Q: What does DFT-r2SCAN give for a (11-1) slab of monoclinic SnZr3O8 (P2)?
A: The surface energy is 1.39 J/m².

Task: estimate the DFT-r2SCAN result for a (31-2) slab of monoclinic Y4Se3S2 (C2/m).
Answer: surface energy 0.54 J/m²

Q: What does r2SCAN+rVV10 give for the (11-1) surface of TlBrF (Pm)?
A: The surface energy is 0.26 J/m².

Task: estimate the r2SCAN+rVV10 result for a (10-11) slab of rhombohedral Ir3AsSe7 (R3).
Answer: surface energy 1.13 J/m²

Q: What does RPBE give for a (041) slab of monoclinic Sn6In5 (C2/m)?
A: The surface energy is 0.21 J/m².

Task: estimate the DFT-r2SCAN result for a (0001) slab of rhombohedral Al2Ni7Mg2Pr (R-3m) (spin polarization neglected).
Answer: surface energy 1.61 J/m²

Task: estimate the DFT-PBEsol result for a (310) slab of cubic Rh3HfB (Pm-3m).
Answer: surface energy 2.51 J/m²

Task: estimate the DFT-r2SCAN result for a (111) slab of tetragonal dinickel silicide (I4/mmm) (spin polarization neglected).
Answer: surface energy 1.63 J/m²